Calculated properties

According to scalar-relativistic r²SCAN, the isolated neutral H–As diatomic system (lowest-energy state found, ratio of the interatomic potential to the unscreened nuclear repulsion) (remark: not checked against measurements) has a screening function at r = 0.25 Å of 0.227, a screening function at r = 0.3 Å of 0.177, a screening function at r = 0.35 Å of 0.142, a screening function at r = 0.4 Å of 0.116, a screening function at r = 0.45 Å of 0.0969 and a screening function at r = 0.5 Å of 0.0815. At the r²SCAN+rVV10 level, Y in place of Zr paired with a vacancy of O at the 180° domain wall on (010) in polar orthorhombic (Pca21) ZrO2 (with the tetragonal pattern reversed and the polar layers in register, which is locally Pbca, charge +1, defect at (0, 0, 0) and (-0.25, -0.25, 0.25) of the non-polar parent's cell, 3-fold O site, one defect per 54 Å² of wall) (remark: not checked against measurements; uncorrected for its images' field, which can attract the wall; the defect changes its form as the wall passes) shows an abs(ΔE) between the two domains of 0.001 eV. According to r2SCAN, an In atom (with a share of the trapped electrons; neighbours O at 2.08, 2.11 and 2.27 Å; nearest metal Ga at 2.65 Å; 1.47 Å from the defect) at an O vacancy holding one H (charge -1; as H on metal; the missing O was bonded to 1 In and 2 Ga; nearest metals In at 1.5 Å, Ga at 1.7 Å, Ga at 2.7 Å, Ga at 3.5 Å and In at 3.7 Å) in amorphous indium-gallium oxide (1:1 In:Ga) (remark: not checked against measurements; a learned potential made the glass; metals trap two of the electrons, and in HSE06 such forms are almost never as stable as charge +1; without the cell's charged background, about 0.2 eV higher per unit of positive charge; with the core hole its sign may differ) has an initial-state ΔBE(In 1s) vs. the In mean in the defect-free film of 0.17 eV and an initial-state chemical shift of the In 1s XPS binding energy from the same atom's defect-free value of 0.40 eV. At the PBEsol level, a 2-atom Pt cluster on a free monolayer of MoS2, with one top S in 16 missing (lowest form found, unreacted with the surface) (remark: the same calculation in r2SCAN+rVV10 missed its lab check; each separated part has a vacancy of its own; a much lower form may have been missed; the flat form isn't level) shows a −E_form per atom of the adsorbed cluster, relative to isolated adatoms (positive = stable) of -1.17 eV and an E_detach (one atom to an isolated adatom) of -2.34 eV. According to DD-r²SCAN, C on O's site next to a vacancy of O in beta-Ga2O3 (space group C2/m) (in its lowest form at each charge) (remark: not checked against measurements) has a charge-state +2 relaxation volume, Fermi level pinned to the valence band edge of 7.3 Å3, a relaxation volume in charge state +2 with the Fermi level at the conduction band minimum of 21.7 Å3, a change in formation energy per unit tensile biaxial strain in the (001) plane for charge state +2 with the Fermi level at the valence band maximum of -219 meV/% and a strain derivative of the defect formation energy under uniaxial tension along [100], charge state +2, Fermi level at the VBM of -75 meV/%. At the rev-vdW-DF2 level, SiF4 on Si-precovered Mo(321) (16.2 Si/nm²) (surface cell area 1.11 nm²) shows a net charge of the adsorbed species by Bader analysis of -0.06 e, a ΔΦ (after minus before adsorption) of 0.00 eV and a top harmonic vibrational frequency of the adsorbed species of 983 cm⁻¹. According to scalar-relativistic r²SCAN, the isolated neutral F–Nb diatomic system (lowest state identified, negative values mean the niobium end is negative) has a dipole moment at a separation of 0.2 Å of 2.21 D, a dipole moment at a separation of 0.25 Å of 2.55 D, a dipole moment at a separation of 0.3 Å of 2.93 D, a dipole moment at a separation of 0.35 Å of 3.18 D, a dipole moment at a separation of 0.4 Å of 3.23 D and a dipole moment at a separation of 0.45 Å of 3.08 D. At the ωB97X-D3(BJ) level, the pre-abstraction complex for RhH(CO)4 + H → Rh(CO)4 + H2 (gas phase) (spin multiplicity 2) shows a Rh–H distance (bond broken in the reaction) of 1.58 Å, a MBO of the Rh–H bond that breaks in the reaction of 0.78, an interatomic distance for the H-H bond made in the reaction of 3.22 Å and a H–H Mayer bond order (bond formed in the reaction) of 0.00. According to HSE06 on r²SCAN geometries, an O atom (bonded to 2 In, 1 Ga and 1 Zn; to 2 Ga and 1 Zn without the defect; 3.14 Å from the defect) at an O vacancy (charge +2; the missing O was bonded to 2 In and 2 Ga; nearest metals In at 2.2 Å, Ga at 2.2 Å, Ga at 2.3 Å, In at 2.4 Å and In at 3.0 Å) in a-InGaZnO (In:Ga:Zn = 3:2:1) (remark: such values missed their lab check; a learned potential made the glass; includes a lasting rearrangement of the glass; the sign means little, as η is near 1) has a C_Q(¹⁷O) of -2.80 MHz. At the ωB97M-V/SMD//B3LYP-D4 with 12 explicit outer waters level, aqueous-phase [NbO(C2O4)(OH)(H2O)2] (octahedral, singlet, ligand bound by 2 carboxyl O; ligand, in any protonation state: oxalate) shows a total intrinsic atomic orbital (IAO) charge on the outer waters of 0.30 e. At the HSE06 on r²SCAN+rVV10 geometries level, polar orthorhombic (Pca21) ZrO2 with Gd on 3.12% of the cation sites, Sc on 3.12% of the cation sites and compensating vacancies on 1.56% of the O sites (stress-free, one quasi-random Zr30GdScO63 cell, lowest unconstrained path found for polarization reversal in 32 formula units) (remark: not checked against measurements) shows a polarization switching barrier of 27.9 meV per formula unit. At the ωB97M-V//ωB97X-D3(BJ) level, the gas-phase dissociation BCl2(SMe)⁺ → BCl(SMe)⁺ + Cl (remark: not checked against measurements) shows a dissociation energy (T = 0 K) of 2.33 eV. At the HISS level, H interstitial in amorphous In-Ga-Zn-O (In:Ga:Zn = 2:2:1) (mean over sites, EF = Ec, versus ½H2) (remark: a learned potential made the glass; not checked against measurements; some of its traps are shallow in r2SCAN, and may ionise in a larger cell) shows a defect formation energy E^f[X^q] for q = -1 of 0.39 eV. At the HSE06-D3(BJ) on r²SCAN+rVV10 geometries level, one HF molecule on free-standing nanoporous graphene (one C6 ring removed, 6 pore-edge C atoms replaced by N) (remark: r2SCAN+rVV10 missed its lab check on the few such cases measured; partly strain, at r2SCAN+rVV10's lattice constant) shows an energy difference between the permeation transition state and the physisorbed state of 0.41 eV. According to transition-state theory on rev-vdW-DF2//r²SCAN+rVV10, the reaction O-H* + SiHMe(OEt)2 → O-SiHMe(OEt)* + EtOH (first ligand exchange) on OH-terminated amorphous SiO2 (4.1 OH/nm²) (1.45 nm² surface cell) (remark: r2SCAN+rVV10 missed its lab check on barriers; one patch of a glass that a learned potential made) has a log10 of the surface reaction rate constant in s⁻¹, starting from the adsorbed state, at 100 °C of -1.9, a log10 of the surface reaction rate constant in s⁻¹, starting from the adsorbed state, at 200 °C of 1.2, a log10 of the surface reaction rate constant in s⁻¹, starting from the adsorbed state, at 300 °C of 3.2 and a log10 of the surface reaction rate constant in s⁻¹, starting from the adsorbed state, at 400 °C of 4.6. At the r²SCAN+rVV10//rev-vdW-DF2 level, the reaction CH2CNC* → CH2C* + CN* on Ru(0001) (remark: not checked against measurements) shows a reaction energy relative to isolated adsorbed species, without coadsorbate interactions of -0.88 eV.